Computed values

| crystal | space group | case | functional | remark | result | experiment |
|---|---|---|---|---|---|---|
| rhombohedral Sc2Fe3Ir | No. 166 | Ni incorporated on the Fe sublattice (NiFe), 1 in 12 | GGA-PBEsol | - | substitution energy -0.19 eV | - |
| Np4As3P | Im-3m | - | OFR2 | doubtful: it includes the strain energy of another functional's geometry | energy of mixing from NpAs and NpP in the Pm-3m structure 9.988 meV/atom | - |
| trigonal Pd7Ag2(10-11) slab | No. 162 | 10.6 Å film | EV93 | - | density of states within about 0.2 eV of the Fermi level 1.472 states/eV per atom | - |
| triclinic ZrS2Br2 | No. 2 | - | r2SCAN+D3(BJ) | - | lattice constant a 6.748 Å; lattice constant b 6.911 Å; lattice constant c 7.228 Å; density 3.969 g/cm³; mean distance to the nearest neighbour 2.428 Å; mean spacing of the layers 6.473 Å | - |
| monoclinic Cu2ZnIn2Se4S | No. 8 | - | GGA-PBEsol | - | transverse speed of sound in a polycrystal 2.095 km/s; elastic Debye temperature 245.9 K | - |
| trigonal InAl3PAs3 | No. 156 | neutral H in an interstitial position (H_i), 48-atom cell | HSE | - | computed widest gap near the Fermi level 0.783 eV; computed gap between filled and empty levels 0.641 eV; net spin moment of the cell 1 μB; largest spin moment on one atom 0.176 μB | - |
| tetragonal Pd5AgSi | No. 123 | Ni incorporated on the Pd sublattice (NiPd) (12-fold site), 1 in 20 | GGA-PBEsol | - | substitution energy 0.70 eV | - |
| cubic Mn2GeS4 | No. 227 | - | HSE | - | density of states within about 0.4 eV of the Fermi level 0.183 states/eV per atom; spin polarisation near the Fermi level 90.99 %; largest spin moment on one atom 4.508 μB | Mn2GeS4 (orthorhombic, Pnma): ordered moment = 4.7 μB (for Mn, 4.2 K) |